Computed values

Within vdW-DF-C09, the (001) surface of Ni3In2Bi2 [C2/m] (5.1 Å film) is found to have a calculated band gap Eg of 0.00 eV.